Simulation summary

Rb2KTiCl6 [Immm] by hybrid DFT (HSE06) → computed energy band gap 2.62 eV